Computed values

- amorphous Ga-Zn-O with Ga:Zn = 1:5, Zn atom (bonded to 4 O; 2.81 Å from the defect) at interstitial H (charge +1; as a hydroxyl; nearest metals Zn at 2.4 Å, Ga at 2.5 Å, Zn at 2.6 Å, Ga at 2.6 Å and Zn at 2.8 Å): HSE06 on r²SCAN geometries (remark: such values missed their lab check; a learned potential made the glass) ⁶⁷Zn quadrupole coupling C_Q (eQV_zz/h) 21.8 MHz